Calculated properties

| formula | symmetry | theory | remark | result | experimental value |
|---|---|---|---|---|---|
| orthorhombic PdFe₅ | Cmmm, orthorhombic | DFT-r2SCAN | - | maximum local magnetic moment 3.13 μB; magnetization 2.26 T; magnitude of the spin polarisation P at the Fermi energy 55 %; energy advantage of parallel spin alignment over the best alternative arrangement 95 meV per magnetic atom | - |
| triclinic Nb₂₀AlGdLi₂O₃₂ | P1, triclinic | DFT-r2SCAN | the magnetic order is undecided | maximum local magnetic moment 6.82 μB; magnetization 0.11 T; energy advantage of parallel spin alignment over the best alternative arrangement 0.0 meV per magnetic atom | - |
| inverse spinel Fe₂CuO₄ | Imma, orthorhombic | DFT-r2SCAN | - | maximum local magnetic moment 3.79 μB; magnetization 0.16 T; energy advantage of parallel spin alignment over the best alternative arrangement -213 meV per magnetic atom | Fe2CuO4 (tetragonal spinel, I41/amd): saturation magnetisation 0.17 T (298 K, slow cooled) |
| rhombohedral TiFe₃N₄ | R3̄m, rhombohedral | OFR2 | - | maximum local magnetic moment 3.08 μB; magnetization 0.00 T; magnitude of the spin polarisation P at the Fermi energy 0.00 %; energy advantage of parallel spin alignment over the best alternative arrangement -6 meV per magnetic atom | - |